DFT results

r²SCAN+rVV10 gives a two-layer NiPSe3 slab (remark: this method failed a lab check: work of separation) a work of separation W_sep of 0.274 J/m².
r²SCAN gives a (201) slab of MgPd11P2 [P4/mmm, no. 123] a surface energy σ of 1.57 J/m².
r²SCAN+rVV10 gives PtSTe on PtS2 a binding energy per unit area of 15.3 meV/Å², a d_int of 3.55 Å and an interfacial dipole shift of -0.317 eV.
a learned potential, on a structure that it relaxed and DFT didn't gives Lu2Nb4Ga3C3 [Cmcm] (partner: Cu(111), face: (0 0 1)) a work of adhesion to Cu(111) from a machine-learning potential (structure relaxed with the potential, not with DFT) of 3.56 J/m² and a wetting ratio Wad/2γ with Cu(111) (ML potential at its own optimized geometry, not DFT-optimized) of 1.00.
r²SCAN+rVV10 predicts that Fm-3m RbF(100) on I4mm Pb2ZrTiO6(110) [perovskite (100)] has a W_sep of 1.69 J/m², a shortest interfacial contact distance of 2.09 Å and an interface dipole (ID) of -1.89 eV.
r²SCAN+rVV10 predicts that P42/mnm ZnF2(100) on P21/m ZrS3(001) has a W_sep of 0.217 J/m², a shortest interfacial contact distance of 3.07 Å and an interface dipole (ID) of 0.298 eV.
r²SCAN+rVV10 gives a silica(100) [I-42d]/magnesium titanate (10-14) stack, fit 2 a W_sep of 1.84 J/m², a shortest interfacial contact distance of 1.62 Å and an interface dipole (ID) of 0.240 eV.
r²SCAN+rVV10 gives a LaNi2(111)/beryllium oxide (10-10) stack a shortest interfacial contact distance of 2.52 Å and an interface dipole (ID) of -0.471 eV.
r²SCAN+rVV10 gives a vanadium pentoxide (001)/SnF3(111) stack a W_sep of 0.137 J/m², a shortest interfacial contact distance of 2.66 Å and an interface dipole (ID) of 0.167 eV.
r²SCAN+rVV10 predicts that a TiIr3(110)/cobalt disilicide (110) stack has a W_sep of 4.98 J/m², a shortest interfacial contact distance of 2.35 Å and a V_CPD of -0.224 eV.
r²SCAN+rVV10 with HSE06 band edges predicts that lithium selenide (110) on a Bi12GeO20(110) substrate has a VBO (film relative to the substrate) of 0.940 eV and a CBO (film relative to the substrate) of 1.25 eV.
r²SCAN+rVV10 gives the molybdenum(110)/Sn-terminated zirconium tin carbide (0001) (211 MAX type) interface a W_sep of 3.58 J/m², an adhesion work (no more than twice the surface energy of the metal) of 3.58 J/m², an equilibrium contact angle of 86.4 deg and a metal–substrate distance of 2.34 Å.
r²SCAN predicts that CuAl2SiBS7 [P31] has a bulk modulus K of 48 GPa.
r²SCAN gives a (121) slab of Zr3P [Pnma, no. 62] a workfunction of 3.73 eV.
r²SCAN+rVV10 with HSE06 band edges predicts that R-3m Sr3V2O8(0001) on R-3m Ba3V2O8(0001) has a VBO (film relative to the substrate) of 0.209 eV and a CBO (film relative to the substrate) of 0.0995 eV.
r²SCAN+rVV10 with HSE06 band edges gives sodium chloride (100) on an AgIn5Se8(001) substrate, fit 2 a VBO (film relative to the substrate) of -1.85 eV and a CBO (film relative to the substrate) of 3.65 eV.
a dielectric-dependent hybrid + spin-orbit coupling gives the lead titanate–calcium stannate heterointerface (substrate: SrTiO3(001)) (remark: this method failed a lab check: barrier for electrons) a CBO (second layer relative to the first layer) of 0.916 eV.
HSE06 + spin-orbit coupling predicts that the germanium–MgSSe (Se content 6.25%) heterointerface (substrate: GaAs(110)) (remark: this method failed a lab check: barrier for electrons) has a CBO (second layer relative to the first layer) of 0.481 eV.
r²SCAN+rVV10 predicts that a holmium(10-10)/magnesium oxide (100) stack, fit 2 (remark: this method failed a lab check: work of separation) has a W_sep of 1.00 J/m².
r²SCAN+rVV10 gives Fm-3m Al(110) on F-43m SiGe(110) (remark: this method failed a lab check: work of separation) a W_sep of 1.81 J/m².
r²SCAN+rVV10 with HSE06 band edges gives rubidium calcium fluoride (100) on a Rb2CaH4(001) substrate, fit 2 a VBO (film relative to the substrate) of -4.18 eV and a CBO (film relative to the substrate) of 0.110 eV.
r²SCAN+rVV10 predicts that a tin disulfide (0001)/6H silicon carbide (10-10) stack, fit 3 has a shortest interfacial contact distance of 1.79 Å and an interface dipole (ID) of 0.528 eV.
r²SCAN+rVV10 with HSE06 band edges gives copper monotelluride (001) deposited on hexagonal boron nitride (0001) (remark: this method failed a lab check: a barrier's change between two metals on one substrate) an n-type Schottky barrier height of 3.41 eV and a p-type Schottky barrier height of 2.10 eV.
r²SCAN with HSE06 band edges gives AlZn on amorphous Al2O3 (remark: a learned potential made the glass; doubtful) a p-type Schottky barrier height of 4.58 eV.